Computed values

Crystal; Case; Method; Remark; E(pre-reaction complex) − E(empty glass) − E(free molecule) [eV]
hydrogenated amorphous silicon (a-Si:H) containing 10% hydrogen (H12Si108 supercell); reaction Si-Si + HF → Si-F + H-Si of one molecule with one Si-Si bond, at one representative 2.37 Å bond, attacked Si coordinated to 4 Si, leaving Si coordinated to 4 Si at 90°, 96° and 116° to that bond; r2SCAN+rVV10; "not checked against measurements; a learned potential made the glass; some cells of the glass have a lower form"; 0.94
amorphous Si36N22C28H54 (SiCN:H, [H] = 39 at.%); reaction Si-CH3 + HBr → Si-Br + CH4 of one molecule with one Si-CH3 bond, one site picked for a low-lying TS, d(Si–C) = 1.87 Å, attacked Si bound to 1 N + 3 C, leaving C to 3 H + 1 Si, ∠Si–C–X = 111°, 111°, 112°; r2SCAN+rVV10; "not checked against measurements; the glass is a bond-switching model"; -0.26
SiO2 in a low-density amorphous state; reaction Si-O + HF → Si-F + H-O of one molecule with one Si-O bond, scission of a representative 1.62 Å bond, with 4 O around the attacked silicon and 2 Si subtending 125° at the leaving oxygen; rev-vdW-DF2 on r2SCAN+rVV10 geometries; "not checked against measurements; the glass is a bond-switching model"; -0.05
Si-rich hydrogenated amorphous silicon nitride (a-SiN:H, 13 at.% H, Si52N56H16 supercell); reaction Si-N + NH3 → Si-NH2 + H-N of one molecule with one Si-N bond, scission of a representative 1.75 Å bond, with 4 N around the attacked silicon and 3 Si around the leaving nitrogen, whose other bonds lie 118° and 127° from it; r2SCAN on r2SCAN+rVV10 geometries; "not checked against measurements; the glass is a bond-switching model"; -0.34
FSG (SiOF) with 7 at.% F (modeled as Si36F8O68); reaction Si-F + H2 → Si-H + HF of one molecule with one Si-F bond, for one 1.59 Å bond picked to give a low-energy transition state, where F bonded to 1 Si is displaced from a four-coordinate Si (F at 1.59 Å, O at 1.61, 1.61 and 1.61 Å); rev-vdW-DF2 on r2SCAN+rVV10 geometries; "not checked against measurements; the glass is a bond-switching model"; -0.11
vitreous HfO2; reaction Hf-O + NH3 → Hf-NH2 + H-O of one molecule with one Hf-O bond, scission of a representative 2.25 Å bond, with 6 O around the attacked hafnium and 3 Hf around the leaving oxygen, whose other bonds lie 106° and 140° from it; r2SCAN on r2SCAN+rVV10 geometries; "not checked against measurements; a learned potential made the glass; other bonds change too; the search is unsure in glasses with a metal"; 0.99
vitreous Y2Si2O7; reaction Y-O + H2O → Y-OH + H-O of one molecule with one Y-O bond, at one 2.26 Å bond picked for a low product, with the attacked Y bonded to 8 O, and the leaving O to 1 Si and 2 Y at angles of 98° and 141° to the bond; r2SCAN on r2SCAN+rVV10 geometries; "not checked against measurements; a learned potential made the glass; other bonds change too; the search is unsure in glasses with a metal"; -1.48
vitreous HfSiO4; reaction Si-O + H2O → Si-OH + H-O of one molecule with one Si-O bond, at a representative 1.61 Å Si–O bond, with the attacked Si coordinated by 4 O, and the leaving O by 1 Si and 2 Hf at 96° and 159° to that bond; rev-vdW-DF2 on r2SCAN+rVV10 geometries; "not checked against measurements; a learned potential made the glass; other bonds change too; the search is unsure in glasses with a metal"; 0.19
B-doped silica glass with B/Si = 4/15 (simulated as Si30B8O72); reaction B-O + H2O → B-OH + H-O of one molecule with one B-O bond, for one 1.36 Å bond taken as typical, with O (linking 1 B and 1 Si at 150°) displaced from the attacked B (3-fold coordinated by O); r2SCAN on r2SCAN+rVV10 geometries; "not checked against measurements; the glass is a bond-switching model"; -0.37
low-k organosilicate glass (SiCOH) with a 1:1 CH3:Si ratio (Si22C22O33H66 supercell); reaction Si-CH3 + HF → Si-F + CH4 of one molecule with one Si-CH3 bond, attack on Si bonded to 3 O and 1 C, cleaving one 1.85 Å bond to C that carries 3 H and 1 Si, at 110°, 110° and 113° to that bond, site chosen for low product energy; r2SCAN on r2SCAN+rVV10 geometries; "not checked against measurements; the glass is a bond-switching model"; -0.22
amorphous SiO_x (x = 1.5) in a supercell of composition Si44O66; reaction Si-Si + HF → Si-F + H-Si of one molecule with one Si-Si bond, at one 2.37 Å bond picked for a low product, with the attacked Si bonded to 3 O and 1 Si, and the leaving Si to 2 O and 2 Si at angles of 99°, 109° and 117° to the bond; rev-vdW-DF2 on r2SCAN+rVV10 geometries; "not checked against measurements; the glass is a bond-switching model"; -0.19
phosphorus-doped oxide (PSG) with 1 P per 8 Si (Si32P4O74 cell); reaction P-O + NH3 → P-NH2 + H-O of one molecule with one P-O bond, attack on the P of one PO4 unit, at a 1.58 Å bond selected for a low-lying product, leaving O shared by 1 P and 1 Si at an angle of 147°; rev-vdW-DF2 on r2SCAN+rVV10 geometries; "not checked against measurements; the glass is a bond-switching model; other bonds change too"; -0.42